GGA-PBE run on orthorhombic cesium bromide (CsBr) (Cmcm) finished: formation energy from the elements = -1.77 eV per atom; vs experimental value: CsBr (Pm-3m): formation enthalpy -405.8 kJ/mol (298 K)
r²SCAN run on rhombohedral NiAl(BO3)(CO3) (R-3) finished: cell volume per atom = 8.6 Å^3/atom